Computed values

Compound, Symmetry, System, Theory, Remark, E_surf [J m⁻²]
LuCu₄In, P6₃mc, (112̄2)-oriented surface, r2SCAN, -, 1.54
BaRh3Ga2, P6/mmm, (21-31) surface, r2SCAN, -, 1.42
RhCuB, Fdd2, (010)-oriented surface, r2SCAN, -, 1.92
Ca₂Si₃, Cmcm, (131)-oriented surface, r2SCAN, -, 0.60
NdAg₃Te₃, R3̄, (112̄3)-oriented surface, r2SCAN, -, 0.24
PbY₂Te₄, Pnma, (101)-oriented surface, r2SCAN, -, 0.37
Ag₂CrCl₆, P1̄, (012̄)-oriented surface, r2SCAN+rVV10, -, 0.26
CuZn2GaTe4, I-42m, (101) surface, r2SCAN, -, 0.44
LiNbN₂, Pnma, (011)-oriented surface, r2SCAN, -, 0.85
LiGaSn₂Se₆, Cc, (010)-oriented surface, r2SCAN, perhaps lowered by a distortion, 0.43
Pd₄Te, Fdd2, (100)-oriented surface, r2SCAN, -, 0.99
Mg2Pd3In, R-3m, (21-31) surface, r2SCAN, -, 1.01
Mn₂Au₅, C2/m, (112)-oriented surface, r2SCAN, -, 1.07
Sc₂RuAl₃, P6₃/mmc, (112̄0)-oriented surface, r2SCAN+rVV10, -, 1.82
TlCu₂Te₂, I4/mmm, (105)-oriented surface, r2SCAN+rVV10, -, 0.39
BiNiSe, P213, (210) surface, r2SCAN, -, 0.60
Ta₅W₄, I4/mmm, (110)-oriented surface, r2SCAN+rVV10, -, 3.25
Ag₂InGaO₄, P2/m, (111̄)-oriented surface, r2SCAN, -, 0.71
Cu2HgSiTe4, I-42m, (103) surface, r2SCAN+rVV10, -, 0.52
ZrMoO₅, C2/c, (100)-oriented surface, r2SCAN, -, 0.49
Sc₂(CN₂)₃ (scandium carbodiimide), R3̄c, (011̄2)-oriented surface, r2SCAN, -, 0.55
FeCrTeO₆, P4₂nm, (110)-oriented surface, r2SCAN, -, 1.09
TaRh2, Pnma, (100) surface, r2SCAN, -, 2.64
YSn₂, Cmcm, (131)-oriented surface, r2SCAN, -, 0.88
Cu₂MgSnTe₄, I4̄, (114)-oriented surface, r2SCAN+rVV10, may be polar, 0.53
Ra₅Nb₄O₁₅, P3̄m1, (0001)-oriented surface, r2SCAN, -, 0.55
CuHg2Te3, Imm2, (121) surface, r2SCAN+rVV10, -, 0.40
Zr₃SnC, Cmcm, (130)-oriented surface, r2SCAN, -, 1.65
LiCaAl₃N₄, I4₁/a, (101)-oriented surface, r2SCAN, may be polar, 2.02
LaRhBi₂, P4/nmm, (113)-oriented surface, r2SCAN+rVV10, -, 0.90
Y₂B₄C, Pbam, (021)-oriented surface, r2SCAN, -, 1.81
Zr₃Ag₄Zn₂, Cccm, (001)-oriented surface, r2SCAN+rVV10, -, 1.82